Task: estimate the DD-r²SCAN result for Ag_Ga in beta-Ga2O3 (space group C2/m, No. 12) (lowest-energy structure taken separately for each charge) (remark: the supercell may bias an open shell's anisotropy; not checked against measurements).
Answer: lowest principal value of the force dipole tensor at defect charge q = -1, Fermi level at the top of the valence band (positive when it dilates the crystal) 10.0 eV, P2 (principal elastic dipole components ordered P1 ≤ P2 ≤ P3, positive = expansive), q = -1, EF = E_VBM 11.1 eV and largest principal elastic dipole component, q = -1, Fermi level referenced to and set at the VBM (positive sign for lattice dilation) 17.1 eV

Task: estimate the r2SCAN result for Au_i in β-Si3N4 (space group P63/m, No. 176) (most stable configuration on the diffusion path) (remark: not checked against measurements).
Answer: lowest principal value of the force dipole tensor at defect charge q = -1, Fermi level at the top of the valence band (positive when it dilates the crystal) 7.4 eV, P2 (principal elastic dipole components ordered P1 ≤ P2 ≤ P3, positive = expansive), q = -1, EF = E_VBM 9.3 eV and largest principal elastic dipole component, q = -1, Fermi level referenced to and set at the VBM (positive sign for lattice dilation) 9.3 eV